Crystal & System & Method & Remark & Average cation charge from Bader analysis in cation layer 1 [e] & Average cation charge from Bader analysis in cation layer 2 [e] & Average cation charge from Bader analysis in cation layer 3 [e] & Average cation charge from Bader analysis in cation layer 4 [e] & Average cation charge from Bader analysis in cation layer 5 [e] & Average cation charge from Bader analysis in cation layer 6 [e] \\
\hline
a shorted capacitor of wurtzite Al0.67Sc0.33N (0001) between Ti-ended TiN(111) electrodes & 8 cation planes thick, ordered alloy with zigzag chains of the rarer cation, rock-salt TiN strained to fit the film, abrupt single-domain model, polarized from bottom to top, with one added H atom in the layer of cation plane 7 from the bottom, one per 55 Å², neutral cell, planes counted from the interface that the polarization points away from & r2SCAN+rVV10 & not checked against measurements; the electrode is strained by up to 5.6% & 2.14 & 2.23 & 2.23 & 2.23 & 2.22 & 2.23 \\